Calculated properties

We ran DFT (r2SCAN) on interstitial O in a non-crystalline In-Ga-Zn mixed oxide (In:Ga:Zn = 2:1:2 by moles of metal) (charge -2, as an oxide ion, with O bonded to Ga at 1.91 Å, Ga at 1.97 Å, Zn at 2.00 Å, Zn at 2.14 Å) (remark: a learned potential made the glass) and found that its highest harmonic wavenumber of the defect's atoms, with the host held is 608 cm-1 and its Bader charge of that O is -1.32 e.
We ran transition-state theory on rev-vdW-DF2//r2SCAN+rVV10 on MoCl5 adsorbed on a full inhibitor layer of butanoic acid (bound by nPrCOOH + OH* → C4H7O2* + H2O; 4.5 per nm²) on amorphous Al2O3 with 7.2 OH per nm² (1.11 nm² cell) (remark: not checked against measurements; one patch of a glass that a learned potential made; the slab has a lower form; with estimated vibrations) and found that its log10 of the rate constant of molecular desorption in s⁻¹ (250 °C) is 12.9.
When MoO2Cl2 adsorbed on a full inhibitor layer of butylphosphonic acid (bound by BuPO3H2 + OH* → PC4H10O3* + H2O; 3.4 per nm²), less one molecule per cell, on amorphous SiO2 with 4.1 OH per nm² (1.45 nm² cell) is calculated with transition-state theory on rev-vdW-DF2//r2SCAN+rVV10 (remark: not checked against measurements; one patch of a glass that a learned potential made; the slab has a lower form; with estimated vibrations), the Arrhenius activation energy of molecular desorption (400 °C) is 0.94 eV, the log10 of the rate constant of molecular desorption in s⁻¹ (250 °C) is 8.2, the log10 of the rate constant of molecular desorption in s⁻¹ (400 °C) is 10.2 and the log10 of the rate constant of molecular desorption in s⁻¹ (550 °C) is 11.5.
When Ni3Ti-type TiPt3 (crystal structure from r2SCAN) is calculated with PBEsol + Boltzmann transport with a constant mean free path (remark: not checked against measurements), the transverse orbital magnetoresistance Δρ/ρ (averaged over three axes, with field times mean free path at 100 T nm) is 4.1 %, the transverse orbital magnetoresistance Δρ/ρ (averaged over three axes, with field times mean free path at 1000 T nm) is 120 %, the longitudinal orbital magnetoresistance Δρ/ρ (averaged over three axes, with field times mean free path at 100 T nm) is 0.83 % and the longitudinal orbital magnetoresistance Δρ/ρ (averaged over three axes, with field times mean free path at 1000 T nm) is 11 %.